DFT results

When a nearest-neighbor Si$_\text{Ga}$–Si$_\text{Ga}$ pair in IGZO [P2/m] (Ga and Zn ordered in rows, charge +2, atom: O with 1 Si at 1.66 Å, 1 Ga at 2.01 Å and 1 Zn at 2.12 Å, 1.7 Å from the defect) is calculated with r²SCAN ΔSCF (remark: such values missed their lab check), the core-level O 1s binding-energy shift (relative to the same site in the perfect crystal) is 1.38 eV, the core-level O 1s binding-energy shift (relative to the mean over O's sites in the perfect crystal) is 1.65 eV, the initial-state part of the O 1s shift (relative to the same site in the perfect crystal) is 1.07 eV and the final-state (screening) part of the O 1s shift (relative to the same site in the perfect crystal) is 0.31 eV.
We ran HSE06 ΔSCF on r²SCAN geometries on a nearest-neighbor P$_\text{Ge}$–O$_\text{i}$ pair in zinc-blende Si$_{0.5}$Ge$_{0.5}$ [F-43m] (an ordered alloy, charge -1, atom: O with 2 Si at 1.72 to 1.73 Å, part of the defect) (remark: such values missed their lab check; one k-point can split like atoms by about 0.3 eV) and found that its core-level O 1s binding-energy shift (relative to interstitial O at charge 0) is -0.88 eV.